## tetragonal PtNiSi [No. 129]
DFT (PBEsol) results
average DOS within approximately ±0.2 eV of the Fermi level: 0.112 states/eV per atom
arithmetic mean of the Voigt and Reuss shear moduli: 74.63 GPa
Hill-averaged Young's modulus: 202.5 GPa
elastic stiffness constant C11: 299.9 GPa
elastic stiffness constant C12: 203.2 GPa
elastic stiffness constant C13: 180.6 GPa

## trigonal MgGeF6 [No. 163]
DFT (r2SCAN) results
remark: doubtful: two programs disagree under PBEsol
calculated smallest valence-to-conduction band gap at the same k-point: 6.941 eV

## monoclinic Ca5B3O9F [No. 8]
DFT (LDA) results
electron band mass: 0.57 m_e

## monoclinic InGaCl6 [No. 5]
vdW-DF2 results
lowest optical-branch frequency at the BZ center (negative for an imaginary mode): 61.97 cm^-1

## tetragonal VPd6In [No. 123], at 2.5 GPa
hybrid DFT (HSE06) results
calculated band gap: 0.00 eV

## hexagonal Y3MnAl3Pb2 [No. 189]
DFT (r2SCAN) results
volume per atom: 22.7 Å^3/atom

## cubic YSe [No. 216]
DFT (LDA) results
average DOS within approximately ±0.2 eV of the Fermi level: 0.625 states/eV per atom
average Fermi velocity: 5.066 10⁵ m/s
arithmetic mean of the Voigt and Reuss shear moduli: 5.85 GPa
Hill-averaged Young's modulus: 17.00 GPa
Hill-averaged Poisson ratio: 0.453
longitudinal wave speed cL in a polycrystal: 3.858 km s⁻¹

## ullmannite-type IrBiSe
hybrid DFT (HSE06) results
volume per atom: 20.9 Å^3/atom

## tetragonal Ga5PAs2Sb2 [No. 119]
WC results
remark: doubtful: it includes the strain energy of another functional's geometry
formation energy from the elements: -0.21 eV/atom

## trigonal Pb3Cl2Br4 [No. 164]
TASK results
reciprocal of the direction-averaged inverse hole effective mass: 3.006 m_e
median energy of optical excitations: 7.086 eV

## 1T-WS2 [P-3m1]
mTASK results
average DOS within approximately ±0.2 eV of the Fermi level: 0.335 states/eV per atom
average Fermi velocity: 4.901 10⁵ m/s

## monoclinic NbWMoSe6 [No. 8], -3% biaxial strain in the (010) plane
r2SCAN+D3(BJ) results
largest Mo–ligand distance in the first coordination shell: 2.530 Å
perpendicular strain ε⊥ along the (010) normal: 1.194 %

## PtS [P42/m], +2.25% shear strain between [100] and [001]
DFT (PBEsol) results
strain energy Es: 1.163 meV/atom
shearing stress: 0.986 GPa

## tetragonal Ni3Fe [No. 139]
r2SCAN+SOC results
total magnetic moment per atom: 1.24 Bohr magnetons per atom
lab value: Fe0.25Ni0.75 (Pm-3m): saturation moment per atom = 1.22 μB (single crystal, 300 K, atomically ordered, volume magnetization)

## Rb2NaCrI6 [P-3m1]
hybrid DFT (HSE06) results
volume per atom: 44.5 Å^3/atom

## BaMg2Hg3O6 [C2/m]
hybrid DFT (HSE06) results
remark: doubtful: it includes the strain energy of another functional's geometry
formation energy from the elements: -1.50 eV/atom

## tetragonal Pt4Se [No. 114]
DFT (r2SCAN) results
remark: doubtful: it includes the strain energy of another functional's geometry
formation energy from the elements: 0.15 eV/atom

## tetragonal Ti5Cr3 [No. 123]
DFT (r2SCAN) results
ρ: 5.537 g cm⁻³
average nearest-neighbor distance: 2.568 Å
a: 3.070 Å
c-axis lattice parameter: 12.58 Å
first-shell ⟨d⟩ at the Ti site: 2.871 Å

## monoclinic C7H10O5 [No. 4]
r2SCAN+D3(BJ) results
a: 5.171 Å
b-axis lattice constant: 7.686 Å
c-axis lattice parameter: 9.620 Å
ρ: 1.516 g cm⁻³
average nearest-neighbor distance: 1.144 Å
conventional-cell β: 93.67 °

## monoclinic NbWS4 [No. 10]
v2-sregTM results
calculated band gap: 0.00 eV

## tetragonal CaC2 [No. 139], +4.5% biaxial strain in the (001) plane, other dimensions held
AM05 results
electron band mass: 0.47 m_e

## NiFe [R-3m]
DFT (LDA) results
calculated band gap: 0.00 eV

## Co4Ag3Al [Cm], spins ferromagnetic
r2SCAN-L results
remark: doubtful: it includes the strain energy of another functional's geometry
formation energy from the elements: 0.11 eV/atom

## rhombohedral FeRh4Si2 [No. 166]
PET-OMat-S (machine-learned potential) results
elastic stiffness constant C44: 91.23 GPa
Hill-averaged Poisson ratio: 0.322
longitudinal wave speed cL in a polycrystal: 5.818 km s⁻¹
transverse sound velocity vt of the polycrystalline aggregate: 2.983 km s⁻¹
θD^el: 413.6 K